When NdHoZr2O7 (Imma, No. 74) is calculated with r2SCAN, the volume per atom is 13.5 Å3/atom. When Rb3GdBr6 (C2, No. 5) is calculated with r2SCAN, the volume per atom is 45.9 Å3/atom. When Ag2SeO4 (Fddd, No. 70) (gap: HSE06, wavelength: 589, thickness: 500) is calculated with r2SCAN with independent particles and HSE06's gap, at 589 nm, the sub-direct-gap refractive index n(589 nm) is 1.99 and the birefringence at 589 nm (if below the direct band gap) is 0.025. When La15YSi24O72 (P1, No. 1) is calculated with HSE06, the theoretical band gap in the presence of spin-orbit coupling is 6.13 eV. We ran r2SCAN on MgZr2Cu (P4mm, No. 99) and found that its ρ is 5.64 g/cc, its decomposition energy ΔE_d (compound minus competing phases) is 31 meV per atom, its E_coh is 4.31 eV per atom and its Fermi-level density of states is 0.48 per eV per atom. We ran r2SCAN+rVV10 on Sr3V2O8 (R-3m) and found that its net magnetization is 0.00 μB per atom. We ran r2SCAN+rVV10 on Ba2Sc2Ge2O (I4/mmm, No. 139) and found that its K_0 is 45 GPa. When Zr4Pt2O (Fd-3m, No. 227) is calculated with r2SCAN, the K_0 is 171 GPa.